{"compound": "diamond cubic Si", "system": "platinum–oxygen complex (Pt_Si–O_i), charge -1, spin 1/2, about Cs symmetry, nucleus: Si with 4 Si at 2.33 to 2.37 Å, 3.99 Å from the atom with the most spin, mean of 2 alike", "method": "r2SCAN on HSE06 geometries", "remark": "sensitive to the k-mesh", "net unpaired spin inside the atomic Voronoi polyhedron [electrons]": 0.022}